First-principles data

Formula, Symmetry, System, Functional, Electron affinity [eV], expt.
SnPtSe₂S₂, -, two-dimensional structure, PBEsol, 4.75, -
Sn₃Ge₃SeS₂Te₃, Cm, "(010) face, 12.4 Å thin film", HSE06@PBE, 3.81, -
PbSb₂Te₄, R3̄m, "two-dimensional structure, 2 ML", HSE06, 4.32, -
In4AlSb5, Cm, "(010) surface, 4.6 Å film", PBEsol, 3.76, -
Bi2Te2Se, R-3m, "sheet, 1 layer", PBE+D3(BJ), 4.46, -
rock-salt lead telluride, Fm3̄m, "(001) face, 6.6 Å thin film", HSE06@PBE, 3.15, PbTe (Fm-3m): electron affinity 4.6 eV
CuCl, P42/ncm, "sheet, 2 layers", HSE06, 2.94, -
WMo2S4Te2, -, sheet, rSCAN, 3.79, -